Computed values

[r2SCAN+rVV10] Ag4Br2Cl5 (space group P-1, #2): resistivity times mean free path along worst axis = 202 ×10⁻¹⁶ Ω m²
[r2SCAN] Ir3Mg13 (space group R-3c, #167): resistivity times mean free path along worst axis = 22.2 ×10⁻¹⁶ Ω m²
[r2SCAN] O2ScSn (space group R-3m, #166): resistivity times mean free path along worst axis = 567 ×10⁻¹⁶ Ω m²
[r2SCAN] MoRu4Ga3 (space group I4/mmm): resistivity times mean free path along worst axis = 26.0 ×10⁻¹⁶ Ω m²